Compound  Space group  Theory  Remark  net magnetization [μB per atom]
In2O6RuSr  P2_1  r2SCAN meta-GGA  the magnetic order is undecided  0.2
C2PtSr3  R-3m  r2SCAN meta-GGA  -  0.0
CeGe2Ti  P2_1/c  r2SCAN meta-GGA  the magnetic order is undecided  0.0
Ti3MoN4  Pm-3m  r2SCAN meta-GGA  -  0.0
Au2CaMo4  Amm2  r2SCAN meta-GGA  -  0.0
GaGeLi2Mn4  P4/mmm  r2SCAN meta-GGA  -  0.0
MgRu2Te5  Imm2  r2SCAN+rVV10  -  0.0
HfS4Sr2  I-42d  r2SCAN+rVV10  -  0.0
N5ScSi3  Pnma  r2SCAN meta-GGA  -  0.0
Au4Cu2O3  Amm2  r2SCAN meta-GGA  the magnetic order is undecided  0.1
CuO2Pd  Pmmm  r2SCAN+U  -  0.0
In2S6Ti2V  P-31m  r2SCAN meta-GGA  -  0.0